First-principles data

HSE12s run on K-Mg-Cd-Sn compound K4MgCdSn2 (P-6m2), (11-20) slab, 10.4 Å thin film finished: computed band gap = 0.39 eV
DFT-HSE06 run on Ga2In3P4As (I-4m2), Sn atom occupying an In lattice site (next to 2 As and 2 P), 1 in every 9 substituted finished: computed widest gap near the Fermi level = 1.169 eV, computed gap between filled and empty levels = 0.000 eV
r²SCAN+SOC run on Ru-Ir compound RuIr (P-6m2), (11-20) slab, 6.8 Å thin film finished: work function = 4.65 eV
HISS run on Y-Au-Al compound Y4AuAl3 (P4/mmm), neutral native Y interstitial, 32-atom simulation cell (remark: doubtful) finished: density of states within about 0.4 eV of the Fermi level = 0.476 states/eV per atom